DFT-r2SCAN run on Mo [Im-3m], Ru_Mo–Cl_Mo defect pair, supercell of 108 sites, pair 4.76 Å apart on sites 4.46 Å apart, no host atom adjacent to both finished: minimum Cl-Mo distance = 2.51 Å, off-center displacement of Cl = 0.41 Å